Simulation summary

gas-phase reaction Ti(NMe2)3(acac) → Ti(NMe2)3 + acac, acac: acetylacetonato; PBE0-D3(BJ) (remark: not checked against measurements); bond dissociation enthalpy at 298 K: 415.7 kJ/mol; reaction entropy at 298 K and 1 bar: 213 J/(mol K)
AlCl3 adsorbed on the clean adatom–rest-atom reconstructed Si(111)-(2×2) surface, coverage 0.65 per nm², intact; ωB97M-V//r2SCAN+rVV10 (remark: the same calculation in r2SCAN+rVV10 missed its lab check; counts from the monomer, though the vapour can be largely dimers); adsorption energy (negative if bound): -2.09 eV
gaseous Hdmae, name: 2-dimethylaminoethanol; ωB97M-V//ωB97X-D3(BJ); change in the cation's energy on relaxing from the neutral's geometry: -1.18 eV
amorphous form of In2O3, In atom (bonded to 5 O; 3.58 Å from the defect) at an O vacancy holding one H (charge +1; as H on metal; the missing O was bonded to 3 In; nearest metals In at 2.0 Å, In at 2.2 Å, In at 2.5 Å, In at 3.2 Å and In at 3.7 Å); HSE06 on r2SCAN geometries (remark: such values missed their lab check, which had only other elements; a learned potential made the glass); quadrupole coupling C_Q of ¹¹⁵In: -242 MHz
elementary step Ta(CH3O)3(NH)* → Ta(CH3O)3N* + H* on the N-terminated (10-11) surface of ε-phase TaN; r2SCAN+rVV10//rev-vdW-DF2 (remark: this method puts whole depositions too far uphill); reaction energy (each species adsorbed separately): -0.90 eV
InGaZnO4 (amorphous, low density, 5.24 g/cm³), Zn atom (bonded to 4 O at 1.90 to 2.07 Å), defect-free, quenched sample 4; LAK on r2SCAN geometries (remark: such values missed their lab check; a learned potential made the glass); quadrupole coupling C_Q of ⁶⁷Zn: 16.2 MHz
(Ge, Ti) co-doped monoclinic Hf0.5Zr0.5O2 (P21/c) with 3.12% Ge and 3.12% Ti on the cation sites, stress-free, one quasi-random Hf15Zr15GeTiO64 cell; hybrid DFT (HSE06) (remark: not checked against measurements); mean optical permittivity: 4.42
isolated neutral Be–K atom pair, lowest electronic state found, spin-unrestricted; scalar-relativistic r2SCAN; expectation value of S² (0.3 Å apart): 3.75; expectation value of S² (0.35 Å apart): 3.75; expectation value of S² (0.4 Å apart): 3.75; expectation value of S² (0.45 Å apart): 3.75; expectation value of S² (0.5 Å apart): 3.75; expectation value of S² (0.6 Å apart): 3.75
Rh(C2H4)F5(a) → RhF5(a) + C2H4(a), RhAl(110), Al/Rh termination; optB88-vdW//rev-vdW-DF2 (remark: this method puts whole depositions too far uphill); reaction energy (each species adsorbed separately): -1.14 eV
surface step MoO2F2* + Zn* → MoO2F* + ZnF* on the (110) face of molybdenum; r2SCAN+rVV10//rev-vdW-DF2 (remark: this method puts whole depositions too far uphill); reaction energy (each species adsorbed separately): 0.02 eV
bare Si(100), with buckled dimers (p(2×2)) versus amorphous Si2N2O with 1.7 NH2, 3.4 OH and 3.4 NH per nm², initial uptake of (tert-butyl)phosphine with no inhibitor, precursor at 10 Pa; transition-state theory on HSE06-D3(BJ)//r2SCAN+rVV10 (no better than guessing on published processes) (remark: r2SCAN+rVV10 missed its lab check on sticking probabilities; first steps on ideal surfaces, not a film's selectivity; one patch of a glass that a learned potential made; the limits are for a further step that takes 1 s or no time; the slab has a lower form; this approach missed its lab check on selectivity; uptake on bare Si may be too low); lower limit of log10 of the uptake rate on bare Si over that on Si2N2O (500 °C): 10.2; lower limit of log10 of the uptake rate on bare Si over that on Si2N2O (600 °C): 8.0; upper limit of log10 of the uptake rate on bare Si over that on Si2N2O (500 °C): 14.7; upper limit of log10 of the uptake rate on bare Si over that on Si2N2O (600 °C): 14.9
OH-terminated amorphous Al2O3 (7.2 OH nm⁻²), O atom (bonded to C, and to Al of the surface) of intact adsorbed acetone, coverage 0.90 per nm²; r2SCAN+rVV10 (remark: one small patch, and a learned potential made the glass; the surface is metastable, as it has a lower form); bond length O-C: 1.24 Å; bond length O-Al (to the surface): 1.95 Å; height above the adsorbate-free surface's top heavy atom: -0.1 Å
the gas-phase reaction ZnBr2 + H2O → ZnBr(OH) + HBr; transition-state theory on CCSD(T)//ωB97M-V (remark: not checked against measurements; the saddle lies below the separated products; the barrier from the reactants' complex may be much higher); log10 of the rate per molecule in s⁻¹ under 100 Pa of the co-reactant (200 °C): -3.5; log10 of the rate per molecule in s⁻¹ under 100 Pa of the co-reactant (300 °C): -2.1; log10 of the rate per molecule in s⁻¹ under 100 Pa of the co-reactant (400 °C): -1.1
surface step CH3NCH2(ads) → CH3NCH(ads) + H(ads) on CsCl-structured RuSi(110) with mixed Ru/Si termination; rev-vdW-DF2; C-H distance in the transition state (breaking bond): 1.53 Å; magnitude of the transition state's imaginary frequency (rigid slab): 653 cm-1; net Bader charge on the adsorbate in the transition state: -0.27 e; zero-point correction to the forward barrier: -0.15 eV
c-boron nitride, point defect Fe_i, with the pure elements as reservoirs; r2SCAN with HSE06 band edges (remark: a lower state may be missing; not checked against measurements); formation energy with Fermi level in mid gap: 12.96 eV; most stable charge with Fermi level in mid gap: 1 e
wurtzite AlN with Sc on 20.8% of the cation sites, stress-free, one quasi-random Al38Sc10N48 cell, single domain; r2SCAN+rVV10; elastic constant C11: 343 GPa; elastic constant C12: 147 GPa; elastic constant C13: 127 GPa; elastic constant C33: 272 GPa; elastic constant C44: 107 GPa
alpha-tin(II) oxide, point defect Co_i; DD-RSH-CAM (remark: a lower state may be missing; a charge may not be stable; a further charge may be stable; this method missed its lab check); highest stable charge: 2 e
the gas-phase abstraction Ru(C2H5)Cp(CO)2 + H → Ru(C2H4)Cp(CO)2 + H2; transition-state theory with Eckart tunneling on ωB97M-V//ωB97X-D3(BJ) (remark: not checked against measurements); log10 of the reaction probability per collision (100 °C, high-pressure limit): -5.1; log10 of the reaction probability per collision (200 °C, high-pressure limit): -4.6; log10 of the reaction probability per collision (300 °C, high-pressure limit): -4.2; log10 of the reaction probability per collision (400 °C, high-pressure limit): -3.9
SiH2Cl on Si-terminated RhSi(011) in the MnP structure, indexed with b < a < c; optB88-vdW//rev-vdW-DF2 (remark: the same calculation in rev-vdW-DF2 missed its lab check; some starts fell apart, so it may be short-lived); formation energy (against SiH4(g), HCl(g) and H2(g)): -2.09 eV
reaction Mo(N(CH3)2)* → Mo(CH3NCH2)* + H* on Mo/N-terminated β-Mo2N(001); r2SCAN+rVV10//rev-vdW-DF2 (remark: the same calculation in rev-vdW-DF2 missed its lab check; the barrier may be too low, as DFT didn't follow the whole path); activation barrier from the adsorbed reactant: 0.89 eV
amorphous Ga-Zn oxide (Ga:Zn = 1:1), O atom (bonded to 2 Ga and 1 Zn at 1.85 to 2.03 Å), defect-free, quenched sample 1; HSE06 on r2SCAN geometries (remark: such values missed their lab check; a learned potential made the glass); quadrupole coupling C_Q of ¹⁷O: 6.81 MHz
alpha-quartz SiO2 (space group P3221), C on O's site next to C on Si's site, charge 0, atom: C with 2 O at 1.33 to 1.34 Å and 1 C at 1.36 Å, part of the defect; r2SCAN ΔSCF (remark: such values missed their lab check); core-level C 1s binding-energy shift (relative to C on Si's site at charge 0): -4.17 eV; initial-state part of the C 1s shift (relative to C on Si's site at charge 0): -3.41 eV; final-state (screening) part of the C 1s shift (relative to C on Si's site at charge 0): -0.76 eV
pyridine adsorbed on TiN(111), with a full layer of O in the places of the next N, coverage 1.08 per nm², intact; r2SCAN+rVV10 (remark: not checked against measurements; an idealized termination; a bond of the surface opens); adsorption energy (negative if bound): -0.89 eV
2H-molybdenum(IV) selenide, point defect Ni_i; DD-RSH-CAM (remark: a lower state may be missing; less sure for a partly filled d or f shell; this method missed its lab check); transition level above valence band (+2/+1): 0.85 eV; transition level below conduction band (+2/+1): 0.53 eV; transition level above valence band (+1/0): 1.12 eV; transition level below conduction band (+1/0): 0.26 eV
aqueous cleavage of the Ge-Si bond of GeH-Si at a corner of a ten-atom cage cut from silicon and capped with H, as on a (111) face, with Si elsewhere (a cluster model of SiGe) by OH⁻, 3 further explicit waters, etchant at 1 mol/L, direct path with no adduct; r2SCAN-D4/SMD//B3LYP-D4 (remark: this method missed its lab check; no saddle was found, so a constrained structure stands in for it); Gibbs energy of the first transition state relative to the separated reactants (Ge-O forms, Ge-Si breaks and H transfer, 25 °C): 126.4 kJ/mol
wurtzite Al0.583In0.417N, 180° domain wall, (10-10) wall plane, the zigzag inversion boundary IDB*, one random arrangement of 216 sites; HSE06 on r2SCAN+rVV10 geometries (remark: not checked against measurements); wall energy: 239 mJ/m²
gas-phase dissociative ionization e⁻ + AlMe(OH2) → AlMe⁺ + H2O + 2 e⁻; B2GP-PLYP-D3(BJ)//ωB97X-D3(BJ) (remark: not checked against measurements); thermochemical threshold energy at 0 K: 7.94 eV
hydroxylated wurtzite ZnO(0001), with 5.6 bridging OH per nm², C atom (in C5H7O2; bonded to H and 2 C) of reacted acetylacetone (enol) (split into C5H7O2 (on Zn) and H (on O)), coverage 0.92 per nm²; r2SCAN ΔSCF on r2SCAN+rVV10 geometries (remark: not checked against measurements; the slab has an unscreened polarization field; other products may be lower); core-level C 1s binding-energy shift (relative to C bonded to H and 2 C in gaseous Hacac): -2.27 eV; initial-state part of the C 1s shift (relative to C bonded to H and 2 C in gaseous Hacac): -0.90 eV; final-state (screening) part of the C 1s shift (relative to C bonded to H and 2 C in gaseous Hacac): -1.37 eV
the aqueous oxidation of the Ge-Si bond of Ge(OH)2F-SiH3 (a cluster model of SiGe) by HO2⁻, 3 further explicit waters, etchant at 1 mol/L, multistep oxidation; r2SCAN-D4/SMD//B3LYP-D4 (remark: this method missed its lab check; no saddle was found, so a constrained structure stands in for it); Gibbs energy of the first transition state relative to the separated reactants (Ge-O forms, 25 °C): 12.9 kJ/mol
gas-phase reaction Ba(guan)2 → Ba(guan) + guan, guan: N,N'-diisopropyl-2-dimethylamidoguanidinato; a collision-limit estimate on ωB97M-V//PBE0-D3(BJ) (remark: not checked against measurements); log10 of an upper bound on the high-pressure rate constant in s⁻¹ (200 °C): -22.7; log10 of an upper bound on the high-pressure rate constant in s⁻¹ (300 °C): -15.1; log10 of an upper bound on the high-pressure rate constant in s⁻¹ (400 °C): -9.7
amorphous TiO2 with 4.1 OH/nm², functionalized by O-H* + MoO2Cl2 → O-MoO2Cl* + HCl, reaction MoO2Cl* + H2 → MoHO2* + HCl, 1.46 nm² cell; optB88-vdW//r2SCAN+rVV10 (remark: not checked against measurements; one patch of a glass that a learned potential made; the precursor's own reaction is doubtful); activation barrier (from the adsorbed state): 1.29 eV; transition-state energy (relative to the separated reactants): 1.23 eV; reaction energy (from the separated reactants to the adsorbed products): 0.73 eV; reaction energy (from the separated reactants to the separated products): 1.19 eV; desorption energy of the gaseous product: 0.46 eV
SiO2 on Si0.75Ge0.25(001) biaxially strained to the Si lattice constant, added F atom (bonded to 1 Si at 1.59 Å; 5.9 Å into the amorphous SiO2 from the interface) at an O vacancy with added F (charge -1; 3.8 Å into the amorphous SiO2 from the interface) in a stack; hybrid DFT (HSE06) (remark: one small model of the interface; the alloy is an ordered stand-in); intrinsic-atomic-orbital (IAO) charge of F (ground state): -0.55 e